formula & symmetry & case & theory & calculated lowest direct band-gap energy E$_{dir}$ [eV] \\
\hline
YScCu$_2$O$_4$ & P-3m1 & - & LDA+U & 3.216 \\
Ge$_2$Si & Imm2 & ε_[001] = -1.5%, uniaxial & DFT (r2SCAN) & 1.258 \\
MgCd$_2$F$_6$ & P-31m & - & rev-vdW-DF2 & 3.732 \\
RbSbTe$_2$ & R3m & keeping the KSbTe$_2$ lattice & DFT (PBEsol) & 1.119 \\